## baddeleyite-type HfO2, interstitial Hf (Hf_i), N↑ − N↓ equivalent to 0 μB at q = +4 and 1 μB at q = +3
r2SCAN results
remark: the host also self-traps holes; such barriers missed their lab check, and real ones can be far lower
classical hole trapping barrier from configuration-coordinate potential energy curves, defect charge +3 before capture: 0.98 eV
Marcus barrier height for hole trapping at the defect with charge +3: 0.89 eV

## 4H-SiC (space group P63mc), carbon divacancy (VC–VC), C(h) and C(k) sites, total magnetization 1 μ_B (q = +3) and 0 μ_B (q = +2)
r2SCAN results
remark: the pair isn't bound at some charges; one vibration describes it poorly; such barriers missed their lab check, and real ones can be far lower
classical hole trapping barrier from configuration-coordinate potential energy curves, defect charge +2 before capture: 0.14 eV
Marcus barrier height for hole trapping at the defect with charge +2: 0.09 eV

## diamond cubic Si, Fe at an interstitial site (Fe_i), N↑ − N↓ equivalent to 3 μB at q = +1 and 2 μB at q = 0
r2SCAN results
remark: this level is far from its measurements; from an extrapolated curve; such barriers missed their lab check, and real ones can be far lower
E_b,n (classical, CC diagram, q = +1 before capture): 1.20 eV
classical hole trapping barrier from configuration-coordinate potential energy curves, defect charge 0 before capture: 0.01 eV

## zincblende Si0.5Ge0.5, substitutional Mn impurity at the Si site (MnSi), ordered compound, not a random alloy, M_tot(q = 0) = 3 μB, M_tot(q = -1) = 4 μB
HISS results
remark: may be a broken-symmetry spin state; the carrier changes its orbital on the way; from an extrapolated curve; such barriers missed their lab check, and real ones can be far lower
E_b,n (classical, CC diagram, q = 0 before capture): 2.02 eV
classical hole trapping barrier from configuration-coordinate potential energy curves, defect charge -1 before capture: 0.69 eV

## α-Al2O3, substitutional Fe impurity at the Al site (FeAl), N↑ − N↓ equivalent to 3 μB at q = +2 and 2 μB at q = +1
HISS results
remark: such barriers missed their lab check, and real ones can be far lower
classical hole trapping barrier from configuration-coordinate potential energy curves, defect charge +1 before capture: 0.02 eV
Marcus barrier height for hole trapping at the defect with charge +1: 0.02 eV

## monoclinic Ga2O3, substitutional N impurity at the O site (NO), O site surrounded by 3 Ga atoms averaging 1.91 Å away, m_tot(q = +3) = 0 μB, m_tot(q = +2) = 1 μB, q = +3 not in its ground-state configuration
DD-r2SCAN results
remark: one charge is never the lowest (negative U); a lower electronic state was found; the host also self-traps holes; such barriers missed their lab check, and real ones can be far lower
classical hole trapping barrier from configuration-coordinate potential energy curves, defect charge +2 before capture: 0.02 eV
Marcus barrier height for hole trapping at the defect with charge +2: 0.03 eV

## zincite (ZnO), oxygen divacancy (VO–VO), N↑ − N↓ equivalent to 1 μB at q = +1 and 0 μB at q = 0
r2SCAN results
remark: one charge is never the lowest (negative U); the pair isn't bound at some charges; such barriers missed their lab check, and real ones can be far lower
E_b,n (classical, CC diagram, q = +1 before capture): 0.02 eV
Marcus barrier for electron capture in charge state +1: 0.01 eV
classical hole trapping barrier from configuration-coordinate potential energy curves, defect charge 0 before capture: 0.02 eV
Marcus barrier height for hole trapping at the defect with charge 0: 0.02 eV

## alpha-quartz SiO2, substitutional Fe impurity at the Si site (FeSi), N↑ − N↓ equivalent to 5 μB at q = -1 and 4 μB at q = -2
DD-r2SCAN results
remark: such barriers missed their lab check, and real ones can be far lower
E_b,n (classical, CC diagram, q = -1 before capture): 0.03 eV
Marcus barrier for electron capture in charge state -1: 0.02 eV

## wurtzite AlN, substitutional Zr impurity at the Al site (ZrAl), N↑ − N↓ equivalent to 0 μB at q = +1 and 1 μB at q = 0
HISS results
remark: from an extrapolated curve; such barriers missed their lab check, and real ones can be far lower
E_b,n (classical, CC diagram, q = +1 before capture): 0.18 eV

## bixbyite In2O3, substitutional Cu impurity at the In site (CuIn), In site surrounded by 6 O atoms averaging 2.19 Å away, m_tot(q = 0) = 2 μB, m_tot(q = -1) = 1 μB, q = 0 not in its ground-state configuration
HSE06 results
remark: the host also self-traps holes; such barriers missed their lab check, and real ones can be far lower
classical hole trapping barrier from configuration-coordinate potential energy curves, defect charge -1 before capture: 0.12 eV
Marcus barrier height for hole trapping at the defect with charge -1: 0.06 eV

## wurtzite GaN, substitutional Sb impurity at the N site (SbN), N↑ − N↓ equivalent to 1 μB at q = +3 and 2 μB at q = +2
HISS results
remark: the spin is unsure; a lower electronic state was found; one vibration describes it poorly; such barriers missed their lab check, and real ones can be far lower
E_b,n (classical, CC diagram, q = +3 before capture): 0.91 eV
classical hole trapping barrier from configuration-coordinate potential energy curves, defect charge +2 before capture: 0.17 eV

## beta-Si3N4 (space group P63/m), H at an interstitial site (H_i), total magnetization (μB): 0 for q = +1, 1 for q = 0, metastable minimum for q = 0
HSE06 results
remark: one charge is never the lowest (negative U); such barriers missed their lab check, and real ones can be far lower
classical hole trapping barrier from configuration-coordinate potential energy curves, defect charge 0 before capture: 1.60 eV